1. α-beryllia, Ar<sub>i</sub> defect: DFT-r2SCAN (remark: the guest may have taken a host atom's site) nearest-neighbour Ar–Be distance, charge state +2 2.16 Å